First-principles data

Task: estimate the ωB97M-V//ωB97X-D3(BJ) result for the gas-phase dissociation SiH2(NMe2)⁺ → SiH(NMe2) + H⁺ (remark: not checked against measurements).
Answer: dissociation energy at 0 K 9.29 eV

Q: What does ωB97M-V/C-PCM//B3LYP-D4 give for the aqueous cleavage of the Si-Cl bond of Si(OH)3-Cl by water (3 further explicit waters, in pure water, associative path) (remark: this method missed its lab check)?
A: The Gibbs energy barrier at 25 °C (largest rise from the reactants or any minimum reached first) is 40.1 kJ/mol and the log10 of the Eyring rate per bond in s⁻¹ (25 °C, in pure water) is 5.8.

Task: estimate the ωB97X-D3(BJ) result for the gas-phase reaction Ru(C6H6) + Si(OH)(NH2)3 → RuH(OSi(NH2)3)(C6H6) (second reactant: a molecular model of a silanol on nitride; surface modeled: silicon nitride).
Answer: H-O distance (broken bond, in the product) 2.42 Å, H-O Mayer bond order (broken bond, in the product) 0.03, Ru-H distance (new bond in the product) 1.60 Å, Ru-H Mayer bond order (new bond in the product) 0.92, Ru-O distance (new bond in the product) 1.94 Å and Ru-O Mayer bond order (new bond in the product) 0.69

Task: estimate the DFT-r2SCAN result for nitrogen substituting for oxygen in amorphous Ga2O3 (charge +1, as N bonded to an O, with O bonded to Ga at 1.86 Å, and N bonded to Ga at 1.90 Å, Ga at 2.00 Å, Ga at 2.03 Å) (remark: a learned potential made the glass).
Answer: O-N bond length 1.485 Å, highest harmonic wavenumber of the defect's atoms, with the host held 876 cm-1, Bader charge of that O -0.86 e and Bader charge of that N -0.95 e

Q: What does DFT-PBEsol give for w-Al0.67Sc0.33N:Ga with Ga at 25% of cation sites (unstressed, one Al20Sc16Ga12N48 SQS, uniform polarity inversion across the flat-layer hexagonal state) (remark: the same calculation in r2SCAN+rVV10 missed its lab check; real films switch at far lower fields)?
A: The intrinsic coercive field from the path's steepest slope (forward) is 12.9 MV/cm and the intrinsic coercive field from the path's steepest slope (backward) is 13.5 MV/cm.

Q: What does r²SCAN+rVV10 give for a freestanding HfO2 membrane with (110) faces and 8 cation layers, derived from the polar oIII polymorph (Pca2_1) (ε_biaxial = -1.5%, bare slab, polar axis ∥ [001]) (remark: not checked against measurements)?
A: The mean bond length of O bound to 2 cations (at the surface) is 2.00 Å, the mean Bader charge of O bound to 2 cations (at the surface) is -1.26 e, the mean bond length of O bound to 3 cations (at the surface) is 2.08 Å and the mean Bader charge of O bound to 3 cations (at the surface) is -1.30 e.

Task: estimate the transition-state theory on r²SCAN+rVV10 result for the etch step (*O)3Si(OH) + H2O(g) → (*O)2Si(OH)2 + *OH (H2O breaking the Si-O back bond) on OH-covered amorphous SiO2 (4.1 nm⁻²) (initial Si site coordination: 4 O at 1.59/1.61/1.64/1.65 Å, A_cell = 1.45 nm²) (remark: this method missed its lab check on barriers; a higher saddle may lie on the way; one patch of a glass that a learned potential made; one site of one small amorphous model; the surface is metastable, as it has a lower form).
Answer: log10 of the rate of crossing the barrier in s⁻¹ (from the gas at 1 Torr, per free site, 250 °C) -7.0, log10 of the rate of crossing the barrier in s⁻¹ (from the gas at 1 Torr, per free site, 600 °C) -3.5, log10 of the rate constant of crossing the barrier in s⁻¹ (from the adsorbed state, 25 °C) -14.0, log10 of the rate constant of crossing the barrier in s⁻¹ (from the adsorbed state, 250 °C) -2.6 and log10 of the rate constant of crossing the barrier in s⁻¹ (from the adsorbed state, 600 °C) 3.4

Q: What does rev-vdW-DF2 give for cyclo[C(CHCH2)CHCHCHCHCH] adsorbed on Mo(110) (remark: this method missed its lab check on binding energies)?
A: The harmonic free energy of adsorption at 10 Pa (200 °C) is -2.61 eV, the harmonic free energy of adsorption at 10 Pa (300 °C) is -2.29 eV and the harmonic free energy of adsorption at 10 Pa (400 °C) is -1.97 eV.

Q: What does ωB97M-V//ωB97X-D3(BJ) give for I atom loss from gas-phase PtI4⁻ to give PtI3⁻ (remark: not checked against measurements)?
A: The dissociation energy at 0 K is 1.41 eV.

Task: estimate the optB88-vdW//r²SCAN+rVV10 result for H2 adsorbed on β-Si3N4(0001) with 6.0 OH and 6.0 NH per nm², carrying the product of O-H* + Ru(tmm)(CO)3 → O-Ru(CO)3(tmm·H)* (1.50 nm² cell) (remark: not checked against measurements; the slab has a lower form).
Answer: molecular adsorption energy (negative if bound) -0.10 eV

Task: estimate the HSE06 on r²SCAN+rVV10 geometries result for polar orthorhombic (Pca21) HfO2 with Al on 6.25% of the cation sites and compensating vacancies on 1.56% of the O sites (stress-free, one quasi-random Hf30Al2O63 cell, lowest unconstrained path found for polarization reversal in 32 formula units) (remark: the saddle is unconfirmed).
Answer: calculated band gap (at the transition state) 5.5 eV

Q: What does DFT-r2SCAN give for an O atom (bonded to 1 In and 2 Zn; 2.58 Å from the defect) at an O vacancy (charge +2; the missing O was bonded to 1 In, 1 Ga and 2 Zn; nearest metals Zn at 2.0 Å, Zn at 2.3 Å, In at 2.6 Å, Ga at 2.9 Å and Ga at 3.2 Å) in amorphous oxide with a metal composition of In:Ga:Zn = 5:1:3 (remark: not checked against measurements; a learned potential made the glass; includes a lasting rearrangement of the glass; without the cell's charged background, about 0.2 eV higher per unit of positive charge; with the core hole its sign may differ)?
A: The initial-state O 1s binding-energy shift (relative to its element's mean in the defect-free film) is -0.10 eV and the initial-state O 1s binding-energy shift (relative to the same atom without the defect) is 0.24 eV.

Q: What does HSE06 on r²SCAN+rVV10 geometries give for antipolar orthorhombic (Pbca) HfO2 with Mg on 6.25% of the cation sites and compensating vacancies on 3.12% of the O sites (stress-free, one quasi-random Hf30Mg2O62 cell) (remark: not checked against measurements)?
A: The energy relative to the polar Pca21 phase is -4.7 meV per formula unit.

Q: What does PBE0-D3(BJ)/SMD//B3LYP-D4 give for the aqueous cleavage of the Si-N bond of Si(OSi(OH)3)(OH)2-NHSiH3 (a cluster model of nitride with silica on it) by F⁻ (3 further explicit waters, etchant at 1 mol/L, associative path) (remark: this method missed its lab check; ωB97M-V's Si-N barriers are far below those from measured etch rates)?
A: The Gibbs energy barrier at 25 °C (largest rise from the reactants or any minimum reached first) is 55.8 kJ/mol and the log10 of the Eyring rate per bond in s⁻¹ (25 °C, 1 mol/L of etchant) is 3.0.

Task: estimate the DFT-r2SCAN result for an O atom (bonded to 1 In and 2 Ga; 3.31 Å from the defect) at an O vacancy (charge +2; the missing O was bonded to 1 In and 2 Ga; nearest metals Ga at 1.7 Å, Ga at 1.8 Å, In at 2.1 Å, Ga at 3.0 Å and Ga at 3.2 Å) in a-InGaO (In:Ga = 1:1) (remark: such values missed their lab check; a learned potential made the glass).
Answer: quadrupole coupling C_Q of ¹⁷O 5.58 MHz and field-gradient asymmetry η 0.44

Q: What does ωB97X-D3(BJ) give for the reactant complex of the gas-phase ligand exchange Si(CH3)3(N(CH3)2) + AlCl3 → SiCl(CH3)3 + Al(N(CH3)2)Cl2 (singlet)?
A: The entropy at 298 K and 1 bar relative to the separated reactants is -201.2 J/(mol K) and the total Hirshfeld charge on the first reactant's atoms is 0.33 e.

Task: estimate the DFT-r2SCAN result for an In atom (bonded to 5 O; 3.62 Å from the defect) at an O vacancy (charge +2; the missing O was bonded to 2 In and 1 Ga; nearest metals In at 2.2 Å, Ga at 2.3 Å, In at 2.6 Å, In at 3.0 Å and Ga at 3.4 Å) in amorphous oxide with a metal composition of In:Ga:Zn = 3:2:1 (remark: not checked against measurements; a learned potential made the glass; without the cell's charged background, about 0.2 eV higher per unit of positive charge; with the core hole its sign may differ).
Answer: initial-state In 1s binding-energy shift (relative to its element's mean in the defect-free film) 0.10 eV and initial-state In 1s binding-energy shift (relative to the same atom without the defect) -0.07 eV

Q: What does DFT-PBEsol give for v(Al)-mediated Ga(Al) diffusion in α-aluminum(III) oxide in R-3c (path: the lowest for long-range travel, charge -3) (remark: a rival form or path lies close; not checked against measurements)?
A: The migration volume (positive if pressure raises the barrier) is 5.3 Å³, the slope of the migration barrier with tensile biaxial strain in the (001) plane is -15 meV/%, the slope of the migration barrier with tensile strain under uniaxial stress along [100] (minimum over orientations) is -34 meV/% and the slope of the migration barrier with tensile strain under uniaxial stress along [100] (maximum over orientations) is 44 meV/%.

Task: estimate the DFT-PBEsol result for La2PI2 in P-3m1 (geometry optimized at the r²SCAN level) (remark: without dispersion, so weakly bound layers or chains may lie too far apart).
Answer: mean Fermi velocity 4.94 ×10⁵ m/s

Q: What does harmonic transition-state theory on r²SCAN+rVV10//rev-vdW-DF2 give for the reaction ScBr* → Sc* + Br* on Al/Sc-terminated Al3Sc(111) precovered with 12.1 N per nm² (1.16 nm² cell) (remark: the same calculation in rev-vdW-DF2 missed its lab check on clean surfaces' barriers; the surface itself rearranges; the layer rearranges into a higher form than its reference, and a lower one may exist; the layer has a lower arrangement that the search missed; the barrier may be too high, as the path starts above the reactants' lowest state; the saddle has no imaginary mode on a rigid slab; may include a further rebuilding of the surface)?
A: The log10 of the forward rate constant in s⁻¹ (200 °C) is 2.9, the log10 of the forward rate constant in s⁻¹ (300 °C) is 4.5 and the log10 of the forward rate constant in s⁻¹ (400 °C) is 5.7.

Q: What does optB88-vdW//rev-vdW-DF2 give for the reaction MeCpH* → (MeCp)* + H* on Ir(111) (MeCpH: 1-methylcyclopentadiene) (remark: not checked against measurements)?
A: The reaction energy (each species adsorbed separately) is -0.31 eV.

Q: What does LC-ωPBE-D3(BJ)/SMD//B3LYP-D4 give for aqueous Ta-O scission with F⁻ as the etching species (TaO(OH)2-OTaO(OH)2 cluster for Ta2O5) (3 additional explicit water molecules, 1 M etchant, pathway in which the metal first binds the incoming group) (remark: this method missed its lab check; the metal has fewer neighbors than in many solids, so may react far more easily than its film; the metal may hold too few waters; ωB97M-V's barriers on metals are below measured ones; forms with a further bridge, which can be much lower, were left out)?
A: The Gibbs energy barrier at 25 °C (largest rise from the reactants or any minimum reached first) is 57.4 kJ/mol and the log10 of the Eyring rate per bond in s⁻¹ (25 °C, 1 mol/L of etchant) is 2.7.

Task: estimate the scalar-relativistic CCSD(T) result for a single gas-phase pair of neutral Ne and Na atoms (lowest electronic state found, head-on collision, vs. center-of-mass energy) (remark: not checked against measurements).
Answer: distance of closest approach (at 1000 eV) 0.3181 Å and distance of closest approach (at 3000 eV) 0.1859 Å

Task: estimate the RPBE ΔSCF on r²SCAN+rVV10 geometries result for a W atom (in F4W; bonded to 4 F, and to Ru of the surface) of reacted WF6 (split into F4W (on Al and Ru) and 2 × F (on Al and Ru)) on pristine RuAl(110) (coverage 1.00 × 10¹⁴ cm⁻²) (remark: its lab check passed, but had no case like this; its calibration, in a metal, may not carry over; other products may be lower; less sure for a transition metal in a compound).
Answer: core-level W 4f7/2 binding energy (from the Fermi level, calibrated to one measured line) 33.49 eV